At the PBEsol level, Si,C-codoped wurtzite AlN with 4.17% of the cation sites occupied by Si and 4.17% of the anion sites by C (fully relaxed, single Al46Si2C2N46 SQS) shows a κ⊥ (static, perpendicular to c, fixed strain) of 8.44 and a static k value along c at fixed strain of 10.06.
At the PBEsol level, GaN in the B4 (wurtzite) structure (unstrained) shows a κ⊥ (static, perpendicular to c, fixed strain) of 10.11 and a static k value along c at fixed strain of 11.19.
According to r2SCAN+rVV10, magnesium- and tantalum-codoped wurtzite AlN, with 25% and 12.5% of cation sites occupied, respectively ((0001) growth plane, +3% biaxial strain, disorder represented by a single quasi-random Al30Mg12Ta6N48 supercell) (remark: not checked against measurements) has a κ⊥ (static, perpendicular to c, fixed strain) of 9.39 and a static k value along c at fixed strain of 13.29.
According to r²SCAN, w-GaN:La with La at 8.33% of cation sites (fully relaxed, single Ga44La4N48 SQS) (remark: not checked against measurements) has a κ⊥ (static, perpendicular to c, fixed strain) of 11.20 and a static k value along c at fixed strain of 12.54.
At the r2SCAN+rVV10 level, calcium- and hafnium-codoped wurtzite GaN, with 16.7% and 16.7% of cation sites occupied, respectively ((0001) growth plane, -2% biaxial strain, disorder represented by a single quasi-random Ga32Ca8Hf8N48 supercell) (remark: not checked against measurements) shows a κ⊥ (static, perpendicular to c, fixed strain) of 10.75 and a static k value along c at fixed strain of 12.51.
At the r2SCAN+rVV10 level, magnesium- and silicon-codoped wurtzite AlN, with 16.7% and 16.7% of cation sites occupied, respectively ((0001) growth plane, -2% biaxial strain, disorder represented by a single quasi-random Al32Mg8Si8N48 supercell) (remark: not checked against measurements) shows a κ⊥ (static, perpendicular to c, fixed strain) of 7.76 and a static k value along c at fixed strain of 9.07.
According to LDA, wurtzite AlN with In on 4.17% of the cation sites and La on 4.17% of the cation sites (stress-free, one quasi-random Al44In2La2N48 cell) has a κ⊥ (static, perpendicular to c, fixed strain) of 9.09 and a static k value along c at fixed strain of 10.71.
According to LDA, wurtzite AlN with Zn on 12.5% of the cation sites and Ge on 12.5% of the cation sites (stress-free, one quasi-random Al36Zn6Ge6N48 cell) has a κ⊥ (static, perpendicular to c, fixed strain) of 8.83 and a static k value along c at fixed strain of 10.15.
At the r2SCAN+rVV10 level, w-Al0.75Sc0.25N:Y with Y at 16.7% of cation sites ((0001) growth plane, 0% biaxial strain, disorder represented by a single quasi-random Al28Sc12Y8N48 supercell) (remark: not checked against measurements) shows a κ⊥ (static, perpendicular to c, fixed strain) of 10.32 and a static k value along c at fixed strain of 14.36.
According to HSE06, w-Al0.75Sc0.25N:Gd with Gd at 8.33% of cation sites (fully relaxed, single Al32Sc12Gd4N48 SQS) has a κ⊥ (static, perpendicular to c, fixed strain) of 9.62 and a static k value along c at fixed strain of 13.22.
According to PBEsol, w-ZnO:Be with Be at 8.33% of cation sites ((0001) growth plane, -3% biaxial strain, disorder represented by a single quasi-random Zn44Be4O48 supercell) (remark: not checked against measurements) has a κ⊥ (static, perpendicular to c, fixed strain) of 9.21 and a static k value along c at fixed strain of 9.92.
At the LDA level, wurtzite GaN with Lu on 16.7% of the cation sites ((0001) film at 0% biaxial strain, one quasi-random Ga40Lu8N48 cell) (remark: not checked against measurements) shows a κ⊥ (static, perpendicular to c, fixed strain) of 10.27 and a static k value along c at fixed strain of 11.88.
At the r²SCAN level, w-GaN:In with In at 16.7% of cation sites ((0001) growth plane, +2% biaxial strain, disorder represented by a single quasi-random Ga40In8N48 supercell) (remark: not checked against measurements) shows a κ⊥ (static, perpendicular to c, fixed strain) of 10.89 and a static k value along c at fixed strain of 11.60.
At the r²SCAN level, wurtzite AlN with Zn on 8.33% of the cation sites and Ti on 8.33% of the cation sites ((0001) film at +1% biaxial strain, one quasi-random Al40Zn4Ti4N48 cell) (remark: not checked against measurements) shows a κ⊥ (static, perpendicular to c, fixed strain) of 8.98 and a static k value along c at fixed strain of 11.89.
According to HSE06, calcium- and germanium-codoped wurtzite AlN, with 8.33% and 8.33% of cation sites occupied, respectively (fully relaxed, single Al40Ca4Ge4N48 SQS) has a κ⊥ (static, perpendicular to c, fixed strain) of 8.32 and a static k value along c at fixed strain of 9.81.
According to r²SCAN, lithium- and indium-codoped wurtzite ZnO, with 25% and 25% of cation sites occupied, respectively (fully relaxed, single Zn24Li12In12O48 SQS) (remark: not checked against measurements) has a κ⊥ (static, perpendicular to c, fixed strain) of 10.40 and a static k value along c at fixed strain of 13.57.
At the HSE06 level, w-Ga0.75Sc0.25N:Y with Y at 2.08% of cation sites (fully relaxed, single Ga35Sc12YN48 SQS) (remark: not checked against measurements) shows a κ⊥ (static, perpendicular to c, fixed strain) of 10.18 and a static k value along c at fixed strain of 12.39.
At the PBEsol level, w-Al0.75Sc0.25N:Y with Y at 16.7% of cation sites (fully relaxed, single Al28Sc12Y8N48 SQS) shows a κ⊥ (static, perpendicular to c, fixed strain) of 10.87 and a static k value along c at fixed strain of 15.45.
At the r²SCAN level, Al0.75Sc0.25N in the wurtzite structure with 4.17% of its cations and 4.17% of its nitrogen atoms removed to form compensating vacancies (fully relaxed, single Al34Sc12N46 SQS) shows a κ⊥ (static, perpendicular to c, fixed strain) of 9.10 and a static k value along c at fixed strain of 14.69.
At the LDA level, calcium- and titanium-codoped wurtzite AlN, with 16.7% and 16.7% of cation sites occupied, respectively ((0001) growth plane, -3% biaxial strain, disorder represented by a single quasi-random Al32Ca8Ti8N48 supercell) (remark: not checked against measurements) shows a κ⊥ (static, perpendicular to c, fixed strain) of 10.42 and a static k value along c at fixed strain of 12.43.
According to r²SCAN, wurtzite-structure AlN with an overall cation-site B fraction of 25% and the dopants filling adjacent cation layers along c in turn (no external stress, supercell composition Al36B12N48) has a κ⊥ (static, perpendicular to c, fixed strain) of 8.00 and a static k value along c at fixed strain of 8.96.
At the r2SCAN+rVV10 level, wurtzite GaN with Sc on 33.3% of the cation sites ((0001) film at +2% biaxial strain, one quasi-random Ga32Sc16N48 cell) (remark: not checked against measurements) shows a κ⊥ (static, perpendicular to c, fixed strain) of 11.12 and a static k value along c at fixed strain of 14.83.
According to r²SCAN, zinc- and titanium-codoped wurtzite AlN, with 16.7% and 16.7% of cation sites occupied, respectively ((0001) growth plane, 0% biaxial strain, disorder represented by a single quasi-random Al32Zn8Ti8N48 supercell) (remark: not checked against measurements) has a κ⊥ (static, perpendicular to c, fixed strain) of 9.94 and a static k value along c at fixed strain of 12.35.
According to PBEsol, w-AlN:Lu with Lu at 50% of cation sites (fully relaxed, single Al24Lu24N48 SQS) has a κ⊥ (static, perpendicular to c, fixed strain) of 10.53 and a static k value along c at fixed strain of 14.80.